Simulation summary

monoclinic Br₄Cl₂RbScZn (C2, No. 5) / B1WC (remark: doubtful: it includes the strain energy of another functional's geometry) / alloy formation enthalpy from the P312 parent compounds RbScZnBr₆ and RbScZnCl₆: 0.647 meV/atom